Computed values

Q: What does r²SCAN give for HfNb2Au (P4mm)?
A: The stiffness matrix element C$_{11}$ is 221 GPa, the stiffness matrix element C$_{12}$ is 144 GPa, the stiffness matrix element C$_{13}$ is 124 GPa, the stiffness matrix element C$_{33}$ is 221 GPa, the stiffness matrix element C$_{44}$ is 48.4 GPa and the stiffness matrix element C$_{66}$ is 55.0 GPa.

Q: What does r²SCAN give for rhombohedral Y$_2$H$_4$S (#166)?
A: The energy above hull (E$_{hull}$) is 0.0 meV/atom, the cohesive energy (E$_{coh}$) is 4.12 eV per atom and the D$_{calc}$ is 4.26 g/cm³.

Task: estimate the r2SCAN+U result for Li5Fe5Ti2O12 (C2).
Answer: magnetization M 0.00 Bohr magnetons per atom

Task: estimate the r2SCAN+rVV10 result for monoclinic Na$_3$Ac$_2$NpTe$_6$ (#12).
Answer: calculated band gap 1.42 eV

Task: estimate the r²SCAN result for Gd-155 Moessbauer spectrometry of trigonal Gd$_2$Pd$_3$PtSn$_2$ (#156).
Answer: ⟨δ⟩ relative to the SmPd$_3$ source 0.37 mm/s

Task: estimate the r2SCAN+U result for monoclinic SrMn$_3$(BO$_3$)$_4$ (#5).
Answer: energy above hull (E$_{hull}$) 62 meV/atom and D$_{calc}$ 4.04 g/cm³

Q: What does r²SCAN give for orthorhombic Ca$_3$C$_3$Se (#65)?
A: The hole effective mass along the a axis is 0.59 m_0, the hole effective mass along the b axis is 0.98 m_0 and the m$_h$* along c is 3.6 m_0.

Task: estimate the r²SCAN result for tetragonal BaSr$_3$In$_4$ (#123).
Answer: heat of formation -0.53 eV per atom

Q: What does r²SCAN give for rhombohedral Y$_3$Hf$_3$TaN$_8$ (#166)?
A: The heat of formation is -1.83 eV per atom.

Q: What does r²SCAN give for Sn-119 Moessbauer spectrometry of tetragonal MgInSn$_6$ (#123)?
A: The ⟨δ⟩ relative to CaSnO$_3$ or SnO$_2$ is 2.82 mm/s.

Task: estimate the r²SCAN result for hexagonal Zr$_2$Zn$_2$InGa (#187).
Answer: density of states at the Fermi level 0.36 per eV per atom

Q: What does r²SCAN give for orthorhombic La$_5$Co$_2$In (#71)?
A: The Fermi-level DOS projected onto La 5d orbitals (per eV per La atom) is 0.93, the Fermi-level DOS projected onto La 4f orbitals (per eV per La atom) is 0.11, the Fermi-level DOS projected onto Co 3d orbitals (per eV per Co atom) is 0.42, the Fermi-level DOS projected onto In 5s orbitals (per eV per In atom) is 0.027 and the Fermi-level DOS projected onto In 5p orbitals (per eV per In atom) is 1.01.

Q: What does HSE06 give for Cs2KPdF6 (I4/mmm)?
A: The calculated smallest valence-to-conduction band separation at the same k-point is 2.93 eV.

Q: What does r²SCAN give for rhombohedral La$_3$MgNi$_8$ (#160)?
A: The unscreened Drude plasma energy is 2.06 eV, the lowest of the three principal unscreened plasma energies is 1.56 eV, the energy of the lowest plasmon mode is 12.72 eV, the total solar absorptance of an opaque surface is 41 %, the luminous transmittance T$_{lum}$ for a 10 nm thin film is 21 % and the width of the hyperbolic region is 0.00 eV.

Q: What does r2SCAN+U give for rhombohedral nickel stannate (#161)?
A: The average net Bader charge per Ni atom is 1.32 e, the average net Bader charge per Sn atom is 2.56 e and the average net Bader charge per O atom is -1.29 e.

Q: What does r²SCAN give for hexagonal ScMgCu (#189)?
A: The density of states at the Fermi level is 0.82 per eV per atom.

Task: estimate the r²SCAN result for orthorhombic ScCoSn$_3$ (#65).
Answer: V/N 22.1 A^3/atom

Q: What does r²SCAN give for rhombohedral MgZnS$_2$ (#160)?
A: The average net Bader charge per Mg atom is 1.67 e, the average net Bader charge per Zn atom is 0.97 e and the average net Bader charge per S atom is -1.32 e.

Task: estimate the r²SCAN result for Cu2ZnSiSe2S2 (Fmm2).
Answer: hole effective mass along the a axis 0.41 m_0, m$_h$* along c 0.97 m_0 and hole effective mass along the b axis 2.3 m_0

Q: What does r2SCAN+rVV10 give for monoclinic KAgBaCl$_4$ (#11)?
A: The V$_{zz}$ at the Ba nucleus is 7.64 ×10²¹ V/m², the Ba quadrupolar asymmetry parameter η$_Q$ is 0.80, the absolute value of the nuclear quadrupole coupling constant of barium is 43.6 MHz and the frequency of the uppermost Ba NQR line is 24.0 MHz.

Task: estimate the r2SCAN+rVV10 result for triclinic BaAu$_2$F$_{12}$ (#1).
Answer: in-plane electron effective mass 5.7 m_0, electron density-of-states effective mass 6.1 m_0, effective conduction band density of states (300 K) 3.8e+20 per cm³, spacing of the two lowest CBs 0.07 eV, effective mass (holes) 8.6 m_0 and in-plane hole mass 9.2 m_0

Q: What does r²SCAN give for La2Ni2Si (Immm)?
A: The stiffness matrix element C$_{44}$ is 21.2 GPa, the stiffness matrix element C$_{55}$ is 16.9 GPa and the stiffness matrix element C$_{66}$ is 30.1 GPa.

Task: estimate the r²SCAN result for monoclinic K$_2$Np$_3$VO$_{12}$ (#12).
Answer: magnetization M 0.11 Bohr magnetons per atom

Task: estimate the r2SCAN+rVV10 result for Cs2MnAlS4 (Fddd).
Answer: electron effective mass along b 2.3 m_0 and electron effective mass along a 3.6 m_0